## Mg3Ti2N4 (space group P-3m1)
the RPA on the rivals' mixture (on r²SCAN's orbitals) results
RPA energy relative to competing phases: 36 meV atom⁻¹

## Be2Al3As3Te2 (space group Imm2)
the RPA on the rivals' mixture (on r²SCAN's orbitals) results
RPA energy relative to competing phases: 42 meV atom⁻¹

## Ce2BiO6 (cerium bismuth oxide) (space group I4/mmm)
the RPA on the rivals' mixture (on r²SCAN's orbitals) results
RPA energy relative to competing phases: 97 meV atom⁻¹

## NiAs-type IrSb
the RPA on the rivals' mixture (on r²SCAN's orbitals) results
RPA energy relative to competing phases: 103 meV atom⁻¹

## BaIr2P4 (barium iridium phosphide) (space group I4/mmm)
the RPA on the rivals' mixture (on r²SCAN's orbitals) results
RPA energy relative to competing phases: 200 meV atom⁻¹

## La2Zr4Ti2N9 (lanthanum zirconium titanium nitride) (space group C2/m)
the RPA on the rivals' mixture (on r²SCAN's orbitals) results
RPA energy relative to competing phases: 120 meV atom⁻¹

## Ti4C3Se (space group R-3m)
the RPA on the rivals' mixture (on r²SCAN's orbitals) results
RPA energy relative to competing phases: 62 meV atom⁻¹